First-principles data

r2SCAN+U predicts that LiY2FeO6 (space group R-3) has a mean atomic volume of 10 Å³/atom.
r²SCAN predicts that Zr2Pd4GaAl (space group P-3m1) has an E_form of -0.8 eV/atom.
r²SCAN gives NbZr2Ge6 (space group C222, #21) an electron occupation of the 4p subshell per germanium atom of 2.6 and a centroid of the occupied Ge 4p PDOS (EF = 0) of -3.20 eV.
r2SCAN+rVV10 gives ordered Cs0.5Na0.5TlBr4 (space group I-4, #82) a Na NQCC (absolute value) of 0.613 MHz and a maximum sodium nuclear quadrupole resonance (NQR) frequency of 0.307 MHz.
As measured, Tb2O2S (P-3m1) has a density of 7.56 g/cm³ (X-ray). r²SCAN gives Tb2O2S (space group P-3m1) (remark: 4f levels left out) an energy above hull (E_hull) of 0.0 meV per atom and a mass density of 7.61 g/cm3.
r²SCAN gives InNi2Te (space group Pbcm, #57) a Ni–Te nearest-neighbor distance of 2.53 Å and a Ni–In nearest-neighbor distance of 2.63 Å.
r²SCAN predicts that ZrTi4Ru (space group C2/m) has an ε2^inter(0.5 eV) of 75, an ε2^inter(0.75 eV) of 45, an ε2^inter(1 eV) of 34, an ε2^inter(1.25 eV) of 31, an ε2^inter(1.5 eV) of 31 and an ε2^inter(2 eV) of 27.
r2SCAN+U gives VAlGaF6 (space group P312, #149) a valence band edge splitting ΔEv between spin channels of 2.46 eV and an energy separation between the spin-up and spin-down conduction band minima of 0.07 eV.
Experiment gives AsS (α, P21/c) a density of 3.506 g/cm³ (292 K). r2SCAN+rVV10 predicts that arsenic(II) sulfide (AsS) (space group P212121, #19) has an energy above hull (E_hull) of 122 meV per atom, an E_coh of 3.11 eV/atom and a mass density of 3.21 g/cm3.
r²SCAN predicts that Np2PuO6 (space group Immm) has an electron band mass of 7.90 m0.
r²SCAN gives Au3RuNb10Ta2 (space group Pmmm, #47) a ħω_p of 2.50 eV, a root mean square (RMS) electron velocity on the Fermi surface of 1.86 ×10⁵ m/s, a λ × ρ0 of 17.1 ×10⁻¹⁶ Ω m², a smallest intraband plasma frequency of 2.40 eV, a Drude plasma energy (maximum over directions) of 2.57 eV and a product of bulk resistivity and mean free path (ρ0λ) along the optimal axis of 16.2 ×10⁻¹⁶ Ω m².
r²SCAN gives AgCa3Si3 (space group C2/m, #12) a 46 component of the elastic stiffness tensor in Voigt notation of 6.1 GPa.
r²SCAN predicts that Au5Ag6 (space group C2/m, #12) has a ħω_p of 6.82 eV, a root mean square (RMS) electron velocity on the Fermi surface of 11.0 ×10⁵ m/s, a λ × ρ0 of 12.1 ×10⁻¹⁶ Ω m², a smallest intraband plasma frequency of 5.58 eV, a Drude plasma energy (maximum over directions) of 7.72 eV and a product of bulk resistivity and mean free path (ρ0λ) along the optimal axis of 9.85 ×10⁻¹⁶ Ω m².
r²SCAN predicts that Ag3Sc2 (space group I4/mmm, #139) has an E_form of -0.3 eV/atom.
r2SCAN+rVV10 gives AuYBaSe3 (space group P21/m, #11) a conduction-band effective mass along b of 0.31 m0, an electron effective mass along [100] of 0.33 m0 and an effective mass of electrons along the ab-plane normal of 2.4 m0.
r2SCAN+U shifted to the HSE06 gap predicts that FeSb3(PO4)6 (space group R3) has a threshold energy for direct absorption of 1 per micrometer of 4.78 eV, a theoretical excess of the optical onset over the energy gap of 0.18 eV, a threshold energy for direct absorption of 10 per micrometer of 4.98 eV, an absorption coefficient at 589 nm from direct transitions of 0.00 per μm and a limiting efficiency of a 0.5-micrometre-thick solar cell based on the direct absorption spectrum of 0.0 %.
r²SCAN predicts that Ru3HoB2 (space group P6/mmm, #191) has an electron occupation of the 5d subshell per holmium atom of 2.0, a centroid of the occupied Ho 5d PDOS (EF = 0) of -2.40 eV, an electron occupation of the 4d subshell per ruthenium atom of 7.2, a centroid of the occupied Ru 4d PDOS (EF = 0) of -2.65 eV, an electron occupation of the 2p subshell per boron atom of 2.4 and a centroid of the occupied B 2p PDOS (EF = 0) of -3.91 eV.
r2SCAN+rVV10 gives InBa4O (space group Cmcm, #63) an electron occupation of the 5p subshell per barium atom of 5.9, a centroid of the occupied Ba 5p PDOS (EF = 0) of -14.35 eV, an electron occupation of the 5s subshell per indium atom of 1.6, a centroid of the occupied In 5s PDOS (EF = 0) of -4.73 eV, an electron occupation of the 5p subshell per indium atom of 3.5 and a centroid of the occupied In 5p PDOS (EF = 0) of -0.70 eV.
r²SCAN gives Sn2GaTa5 (space group I4/mcm, #140) an ε2^inter(0.5 eV) of 55, an ε2^inter(0.75 eV) of 39, an ε2^inter(1 eV) of 32, an ε2^inter(1.25 eV) of 28, an ε2^inter(1.5 eV) of 24 and an ε2^inter(2 eV) of 22.
r²SCAN predicts that the 121Sb Mössbauer spectrum of CaPt4Sb2 (space group P42/mnm) has an isomer shift at Sb nuclei (InSb standard) of 2.16 mm/s, a nuclear quadrupole coupling constant of antimony of -1.67 mm/s, an EFG Vzz (Sb) of 3.82 ×10²¹ V/m² and a (Vxx − Vyy)/Vzz at the Sb site of 0.22.
r2SCAN+U+rVV10 shifted to the HSE06 gap gives vanadyl molybdate (VMoO5) (space group P4/n, #85) a refractive index in the long-wavelength limit of 2.20, a high-frequency dielectric constant of 4.86, a real refractive index (589 nm) of 2.29, a double refraction at long wavelengths of 0.075, a double refraction for 589 nm light of 0.061 and a V-number of 17.
r2SCAN+rVV10 gives recoil-free γ-ray resonance absorption by antimony-121 in GST-124 (GeSb2Te4) (space group R3m, #160) a ⟨δ⟩ relative to InSb of -5.97 mm/s.
r²SCAN predicts that Pd12Sc3Sb (space group P4/mmm, #123) has a g(EF) of 0.36 per eV per atom.
r2SCAN shifted to the HSE06 gap+SOC gives Na6PoO5 (space group I4mm) a theoretical excess of the optical onset over the energy gap of 0.05 eV, a threshold energy for direct absorption of 10 per micrometer of 2.83 eV, an absorption coefficient at 589 nm from direct transitions of 0.00 per μm and a limiting efficiency of a 0.5-micrometre-thick solar cell based on the direct absorption spectrum of 8.5 %.